Calculations on a Re-for-Al substitution (Re(Al)) in TiAl3 (titanium trialuminide) in I4/mmm (lowest-energy inequivalent site) with optB86b-vdW on r2SCAN geometries (remark: not checked against measurements) yield a solution energy of Re relative to bulk Re and bulk Al of 0.97 eV.